Q: What does hybrid DFT (HSE06) give for hawleyite (CdS)?
A: The calculated band gap is 2.1 eV.
Measurements on it find a band gap of 2.4 eV (zincblende, 300 K, direct).

Task: estimate the DFT (r2SCAN) result for triclinic Cs2Mg3Nb2S9 (No. 1).
Answer: volume 31 Å^3/atom

Q: What does r2SCAN+U give for monoclinic Fe2Mo3O8 (No. 8)?
A: The formation energy is -1.7 eV/atom.

Task: estimate the r2SCANh result for rhombohedral Sr3SnTeS7 (No. 161).
Answer: formation energy -1.3 eV/atom